Calculated properties

Ag3CoC6As6 in P-31m
functional: PET-OMat-S (machine-learned potential)
remark: without LO-TO splitting
top zone-centre optical mode: 1089 cm-1

InHf2N in R3m
functional: MACE-MPA-0 (machine-learned potential)
remark: without LO-TO splitting
top zone-centre optical mode: 366 cm-1

BiNa2Cs in Pmmn
functional: optB88-vdW
remark: without LO-TO splitting
top zone-centre optical mode: 179 cm-1

MgRaPH in P3m1, +0.5% biaxial strain in the (0001) plane
functional: r²SCAN
remark: without LO-TO splitting
top zone-centre optical mode: 1033 cm-1